DFT results

DFT-r2SCAN run on monoclinic GaNaSeTe (space group #9) finished: average volume per atom = 29.7 Å³ per atom
r²SCAN's bands fitted to HSE06's (with spin-orbit coupling) run on Li4SrBi2 (space group P63/mmc), temperature: 600, bands: hse06, doping: 20 finished: bandgap of the input band structure (HSE06 with spin-orbit coupling, negative if the bands overlap) = 0.30 eV
DFT-r2SCAN run on orthorhombic AsClGa2Se (space group #31) finished: electron effective mass m* = 0.23 m₀
DFT-r2SCAN run on NaTaB4 (space group P6/mmm) finished: total magnetic moment per atom = 0.00 Bohr magnetons per atom
DFT-HSE06 run on monoclinic NaSbSe2 (space group #7) finished: calculated lowest direct bandgap = 0.91 eV; vs measured: NaSbSe2 (Fm-3m): band gap = 1.3 eV (298 K, approximate)
DFT-HSE06 run on MgGa2Ge2O8 (space group P21/c) finished: average volume per atom = 12.8 Å³ per atom
at 0 K, r²SCAN+rVV10 run on PbTeO3 (space group P41) finished: largest clamped electro-optic coefficient = 2.25 pm/V, largest product of refractive index cubed and clamped Pockels coefficient = 25.1 pm/V, clamped n³r/ε in the optimal direction (ε parallel to the applied field) = 1.01 pm/V
DFT-HSE06 run on orthorhombic AgRb2Se4V (space group #70) finished: calculated energy gap = 1.98 eV